Relaxed structures from a DFT study of SiH2I2 adsorbed on Si-terminated TaSi2(10-12) precovered with 7.9 CH3 per nm²

They can include metastable forms and reference structures, such as a clean host or a free molecule. Learned potentials proposed many of the starting structures, and made any amorphous part.

A slab (C12H36Si60Ta27), relaxed in rev-vdW-DF2 with the first 45 atoms held:
135
Lattice="14.3049 0 0 -4.6427 10.6756 0 0 0 27.5" pbc="T T F"
Si 10.787 1.638 6
Si 6.519 2.264 6.038
Si -0.298 5.197 6
Si 9.74 5.822 6.038
Si 2.923 8.755 6
Si -1.344 9.381 6.038
Si 13.721 0.529 6.488
Si 2.636 4.087 6.488
Si 5.857 7.646 6.488
Ta 8.317 0.564 6.88
Si 4.068 1.101 6.86
Ta 11.538 4.123 6.88
Si 7.289 4.66 6.86
Ta 0.454 7.681 6.88
Si 10.509 8.218 6.86
Ta 0.257 3.004 7.31
Ta 3.478 6.563 7.31
Ta 6.698 10.121 7.31
Ta 1.67 0.107 7.74
Ta 4.891 3.665 7.74
Ta 8.112 7.224 7.74
Si 9.069 3.049 7.759
Si -2.015 6.607 7.759
Si 1.205 10.166 7.759
Si 12.182 1.921 8.132
Si 1.098 5.48 8.132
Si 4.319 9.038 8.132
Si 6.761 2.045 8.581
Si 2.493 2.671 8.62
Si 9.981 5.604 8.581
Si 5.714 6.229 8.62
Si -1.103 9.162 8.581
Si 8.935 9.788 8.62
Si 9.695 0.936 9.069
Si -1.389 4.494 9.069
Si 1.831 8.053 9.069
Si 0.042 1.508 9.442
Si 3.263 5.067 9.442
Si 6.483 8.625 9.442
Ta 4.291 0.971 9.461
Ta 7.512 4.53 9.461
Ta 10.733 8.088 9.461
Ta 10.536 3.411 9.891
Ta -0.548 6.97 9.891
Ta 2.672 10.528 9.891
Si 5.063 3.464 10.305
Ta 0.874 4.09 10.272
Si 8.274 7.016 10.316
Ta 4.064 7.618 10.251
Si -2.825 10.556 10.322
Ta 11.97 0.536 10.394
Si 8.144 2.332 10.669
Si 11.405 5.871 10.715
Si 0.3 9.416 10.698
Si 12.806 3.131 11.099
Si 1.683 6.646 11.136
Si 2.707 2.467 11.211
Si 5.917 6.026 11.25
Si 4.948 10.208 11.164
Si 9.09 9.603 11.405
Si 5.67 1.395 11.729
Si 8.853 4.936 11.799
Ta 0.318 1.471 11.945
Ta 3.478 4.967 11.948
Si -2.223 8.481 11.925
Ta 6.667 8.454 11.979
Si 10.272 1.875 12.051
Si -0.713 5.51 12.216
Si 2.526 8.992 12.2
Ta 3.329 0.268 12.36
Ta 6.53 3.799 12.403
Ta 9.746 7.312 12.397
Ta 7.932 0.835 12.756
Si 1.149 4.003 12.832
Ta 11.206 4.324 12.794
Si 4.268 7.33 12.829
Ta 0.125 7.999 12.914
Si 12.323 1.235 13.157
Si 4.142 2.782 13.177
Si -3.66 10.021 13.316
Si 7.412 6.42 13.411
Si 8.848 3.12 13.543
Si 0.988 10.368 13.505
Si 1.989 6.309 13.729
Si 4.768 9.523 13.718
Si -2.261 6.68 13.753
Si -0.871 3.281 13.894
H 6.03 4.241 14.423
H 3.078 0.774 14.549
H 9.6 7.687 14.568
C 3.366 1.861 14.685
C 6.443 5.277 14.655
C 8.716 7.031 14.777
H 7.379 10.004 14.779
C 11.959 0.425 14.851
H 7.613 0.865 14.855
H 10.826 4.334 14.895
H 5.523 5.81 14.946
C 6.535 0.498 14.992
H 2.428 2.364 14.96
C 9.882 3.704 15.047
H 10.952 0.684 15.209
C 0.284 8.166 15.24
C -3.757 9.941 15.23
H 8.047 7.703 15.339
H 6.01 1.377 15.382
H 9.084 6.246 15.445
H 4.05 1.845 15.547
H 3.17 5.043 15.534
H 7.074 5.106 15.539
C 2.421 5.849 15.541
H 0.964 0.294 15.612
H 12.703 0.764 15.586
H 10.237 2.814 15.588
H 1.267 8.497 15.607
H -0.457 8.896 15.613
C 4.717 9.089 15.604
H -2.909 9.365 15.628
H 9.619 9.505 15.622
H 9.286 4.324 15.731
C -2.333 6.642 15.674
C -0.53 3.177 15.776
H 0.085 7.217 15.752
H 5.46 8.313 15.849
H 2.008 10.422 15.786
H 3.721 8.702 15.87
H 0.19 2.383 16.027
H -1.595 5.9 16.017
H 10.985 6.311 16.02
H -0.106 4.133 16.117
H 1.535 5.504 16.095
H 2.836 6.712 16.083
H -2.095 7.591 16.166
H 4.916 9.973 16.227
H 12.847 3 16.342
